Simulation summary

ordered Ta0.5Nb0.5W0.5Mo1.5 in Pm, keeping the TaNbWRu3 lattice; r²SCAN; density of states within about 0.2 eV of the Fermi energy 0.472 states/eV per atom; polarization-averaged intraband plasma energy 7.762 eV; ρ × λ (directional average) 7.605 10⁻¹⁶ Ω m²
Cu5 Pd1 in Cmmm; EAM (force field) (remark: without LO-TO splitting); maximum zone-center phonon frequency (no LO-TO splitting) 259 cm⁻¹